Simulation summary

tetragonal TiNbAu₄ intermetallic (P4/mmm, no. 123) by r2SCAN meta-GGA => Drude plasma energy ħΩ_p 6.29 eV, rms electron group velocity at E_F 6.30 ×10⁵ m/s, resistivity–mean free path product (ρλ) 8.64 ×10⁻¹⁶ Ω m², minimum plasma energy ħω_p 5.04 eV, maximum plasma frequency 6.83 eV, ρλ product along the best axis 7.47 ×10⁻¹⁶ Ω m²
tetragonal Ti₅AuGa₂ intermetallic (I4/mcm, no. 140) by r2SCAN meta-GGA => density of states at the Fermi energy 0.63 per eV per atom